Simulation summary

La2TeI2 (space group R-3m) by r2SCAN+rVV10 -> crystal density 5.67 g/cm³, energy relative to competing phases -5 meV/atom, cohesive energy of the solid 4.51 eV per atom, D(E_F) 0.51 per eV per atom
GeAs2 (space group Pnma, No. 62) by DD-RSH-CAM with spin-orbit coupling -> calculated E_g 0.5 eV [experimental value: GeAs2 (orthorhombic GeAs2 type, Pbam): band gap = 1.06 eV]